First-principles data

r2SCAN+rVV10 run on KLaSe4 in P4/nbm, No. 125 finished: average Bader volume of K = 21.5 Å^3, average Bader volume of La = 21.4 Å^3, average Bader volume of Se = 31.9 Å^3
r2SCAN+rVV10 run on Fr5H6Rb in C2/m, No. 12 finished: average Bader volume of Fr = 46.4 Å^3, average Bader volume of Rb = 32.4 Å^3, average Bader volume of H = 19.4 Å^3